{"compound": "trigonal SbTeI (antimony telluride iodide)", "space_group": "P3m1, No. 156", "method": "HSE06", "computed band gap [eV]": 1.23, "experiment": "SbTeI (phase not stated): optical gap 1.28 eV (in the basal plane, E perpendicular to c)"}
{"compound": "tetragonal CrRe2O6", "space_group": "P4_2/mnm, No. 136", "method": "r2SCAN", "largest atomic moment [μB]": 2.23, "magnetisation [T]": 0.00, "size of the spin polarisation at Fermi level [%]": 0.0, "lead of parallel spins over the best other order [meV per magnetic atom]": -59.6}
{"compound": "triclinic Li4Cu2S3", "space_group": "P-1, No. 2", "method": "HSE06", "computed band gap [eV]": 2.66}
{"compound": "LiMn2Zn2P3", "space_group": "P3m1", "method": "r²SCAN+rVV10", "magnetic moment [μB/atom]": 0.00}
{"compound": "Ta3Mo3B2P", "space_group": "P-62m", "system": "no spin", "method": "r2SCAN", "density [g/cm³]": 11.98, "cohesive energy [eV/atom]": 6.76, "states at Fermi level [per eV per atom]": 0.479}
{"compound": "Rb2Sb3", "space_group": "Fmmm", "method": "r²SCAN+rVV10", "density [g/cm³]": 4.29, "energy above competing phases [meV/atom]": 13, "cohesive energy [eV/atom]": 2.46}
{"compound": "Cs2ReF6", "space_group": "P-3m1", "method": "r²SCAN+rVV10", "volume [Å³/atom]": 18.2}
{"compound": "Pb(OH)3", "space_group": "P1", "method": "r2SCAN", "formation energy [eV/atom]": -1.06}